hybrid DFT (HSE06) gives the Cl_C–Be_Si complex in 4H-SiC (space group P6_3mc, #186) (4H polytype, charge 0, spin 1/2, on the hexagonal site of C and the quasi-cubic site of Si, about C1 symmetry, nucleus: Be with 3 C at 1.80 to 1.81 Å and 1 Cl at 2.23 Å, part of the defect, 3.89 Å from the atom with the most spin) a ⁹Be isotropic hyperfine interaction constant a of -0.01 MHz, a ⁹Be anisotropic hyperfine parameter b (A∥ = a + 2b) of -0.10 MHz, a quadrupole interaction constant eQV_zz/h for ⁹Be of 2.07 MHz, a η of 0.08, a spin density integrated over the atom's Voronoi cell of 0.003 electrons and a p-orbital spin population in the atom's PAW sphere of 0.001 electrons.

PBEsol on HSE06 geometries gives Be_C in cubic diamond (C) (charge +1, spin 3/2, about Td symmetry, nucleus: Be with 4 C at 1.69 to 1.70 Å, part of the defect and with the most spin) a ⁹Be isotropic hyperfine interaction constant a of 1.14 MHz, a ⁹Be anisotropic hyperfine parameter b (A∥ = a + 2b) of 0.00 MHz, a quadrupole interaction constant eQV_zz/h for ⁹Be of 0.00 MHz and a spin density integrated over the atom's Voronoi cell of 0.263 electrons.